Computed values

At the r²SCAN+rVV10 with PBEsol's Born charges and ε∞ level, perovskite SrHfO3 with 1 N for O and 1 F for O in 8 formula units (lowest arrangement found, stress-free, space group P1, pseudocubic axes a ≤ b ≤ c, single domain at 0 K and fixed strain) (remark: this method missed its lab check) shows a smallest principal component of the static permittivity tensor of 24.4, a median eigenvalue of the static permittivity tensor ε_s of 26.5 and a static relative permittivity ε_r (maximum principal value) of 29.2.
At the r²SCAN+rVV10 with PBEsol's Born charges and ε∞ level, anatase TiO2 co-doped with 1 Be on Ti and 2 F on O sites per 8 formula units (lowest-energy arrangement identified, zero stress, space group P1, ideal anatase setting with a ≤ b, monodomain, clamped (constant-strain) response at 0 K) (remark: this method missed its lab check; the cell is polar, so this may be a frozen ferroelectric's response) shows a smallest principal component of the static permittivity tensor of 21.5, a median eigenvalue of the static permittivity tensor ε_s of 36.8 and a static relative permittivity ε_r (maximum principal value) of 50.0.
At the r²SCAN+rVV10 with PBEsol's Born charges and ε∞ level, Ruddlesden-Popper Ca2ZrO4 ((001) film at 0% biaxial strain, space group Pbca, the ideal Ruddlesden-Popper cell's axes a ≤ b, single domain at 0 K and fixed strain) (remark: not checked against measurements) shows a smallest principal component of the static permittivity tensor of 14.7, a median eigenvalue of the static permittivity tensor ε_s of 23.1 and a static relative permittivity ε_r (maximum principal value) of 24.2.
According to DFT-LDA, perovskite-type SrTiO3 in which calcium replaces 4 of the strontium atoms in 8 formula units (one quasi-random cell, (001) film clamped to the lattice of SrMoO3, space group Pm, pseudocubic axes a ≤ b, single domain at 0 K and fixed strain) (remark: the same calculation in r2SCAN+rVV10 missed its lab check; the perovskite cell's tilts and polarity may come from its cation order; for one orientation of the dopants; the cell is polar, so this may be a frozen ferroelectric's response; omits the quantum motion that keeps real SrTiO3 non-polar) has a smallest principal component of the static permittivity tensor of 28.7, a median eigenvalue of the static permittivity tensor ε_s of 52.1 and a static relative permittivity ε_r (maximum principal value) of 76.8.
At the r²SCAN+rVV10 with PBEsol's Born charges and ε∞ level, perovskite-type SrTiO3 in which zirconium replaces 3 of the titanium atoms in 8 formula units (one quasi-random atomic arrangement, lattice vectors frozen at their stress-free values, symmetry P1, pseudo-cubic axes a, b, c from shortest to longest, one domain at 0 K) (remark: this method missed its lab check; the cell is polar, so this may be a frozen ferroelectric's response; omits the quantum motion that keeps real SrTiO3 non-polar) shows a smallest principal component of the static permittivity tensor of 54.5, a median eigenvalue of the static permittivity tensor ε_s of 69.8 and a static relative permittivity ε_r (maximum principal value) of 79.4.
According to r²SCAN+rVV10 with PBEsol's Born charges and ε∞, the 8-formula-unit anatase TiO2 supercell with 1 Hf substituted for Ti ((101) film at -2% biaxial strain, space group Cm, the ideal anatase cell's axes, single domain at 0 K and fixed strain) (remark: this method missed its lab check) has a smallest principal component of the static permittivity tensor of 22.0, a median eigenvalue of the static permittivity tensor ε_s of 42.4 and a static relative permittivity ε_r (maximum principal value) of 65.0.
According to r²SCAN+rVV10 with PBEsol's Born charges and ε∞, perovskite BaTiO3 with 1 Al_Ti and 1 Ta_Ti substitutions in 8 formula units (Cm symmetry, lowest in energy of the configurations tested, zero-stress cell, axes a_pc ≤ b_pc ≤ c_pc, single domain at constant strain and 0 K) (remark: this method missed its lab check; the cell is polar, so this may be a frozen ferroelectric's response) has a smallest principal component of the static permittivity tensor of 37.4, a median eigenvalue of the static permittivity tensor ε_s of 67.1 and a static relative permittivity ε_r (maximum principal value) of 72.9.
At the DFT (PBEsol) level, perovskite-type SrTiO3 in which hafnium replaces 1 of the titanium atoms in 4 formula units ((110) epi film, biaxial strain 0%, SG P1, pc axes a ≤ b, single domain, 0 K, const. strain) (remark: the same calculation in r2SCAN+rVV10 missed its lab check; a very soft mode makes the permittivity uncertain normal to the film; for one orientation of the dopants; the cell is polar, so this may be a frozen ferroelectric's response; omits the quantum motion that keeps real SrTiO3 non-polar) shows a smallest principal component of the static permittivity tensor of 54.0, a median eigenvalue of the static permittivity tensor ε_s of 80.4 and a static relative permittivity ε_r (maximum principal value) of 102.
According to DFT-LDA, In/Ta co-substituted anatase TiO2 with 4 In and 4 Ta on the Ti sublattice per 8 f.u. (lowest in energy of the arrangements tried, relaxed to σ_ij = 0, P2/c space group, ideal anatase frame with a ≤ b, one domain, fixed-strain response at 0 K) (remark: the same calculation in r2SCAN+rVV10 missed its lab check) has a smallest principal component of the static permittivity tensor of 10.3, a median eigenvalue of the static permittivity tensor ε_s of 11.8 and a static relative permittivity ε_r (maximum principal value) of 13.0.
At the DFT-LDA level, perovskite KNbO3 ((001) film at +3% biaxial strain, space group Amm2, pseudocubic axes a ≤ b, single domain at 0 K and fixed strain) (remark: the same calculation in r2SCAN+rVV10 missed its lab check; the cell is polar, so this may be a frozen ferroelectric's response) shows a smallest principal component of the static permittivity tensor of 16.2, a median eigenvalue of the static permittivity tensor ε_s of 24.5 and a static relative permittivity ε_r (maximum principal value) of 49.9.
According to r²SCAN+rVV10 with PBEsol's Born charges and ε∞, a (110)-stacked superlattice of perovskite-structured SrTiO3 and BaTiO3 (2 and 2 cation planes in turn, stress-free, space group Pc, pseudocubic axes a ≤ b, single domain at 0 K and fixed strain) (remark: this method missed its lab check; the cell is polar, so this may be a frozen ferroelectric's response; omits the quantum motion that keeps real SrTiO3 non-polar) has a smallest principal component of the static permittivity tensor of 57.0, a median eigenvalue of the static permittivity tensor ε_s of 101 and a static relative permittivity ε_r (maximum principal value) of 172.